Simulation summary

With r²SCAN, we obtain for an H atom (neighbours In at 1.74 Å (which has 4 O); nearest O at 2.33 and 2.60 Å; H at 1.64 Å) at two interstitial H from a split H2 (charge 0; as one H on metal and a hydroxyl; the metals nearest to either H are In at 1.7 Å, In at 2.7 Å, In at 2.8 Å, In at 2.9 Å and In at 3.2 Å) in amorphous-phase In2O3 (remark: such values missed their lab check, which had only other elements; a learned potential made the glass; includes a lasting rearrangement of the glass) a ²H quadrupolar coupling constant (C_Q) of 0.061 MHz and an asymmetry parameter η of the electric field gradient tensor of 0.13.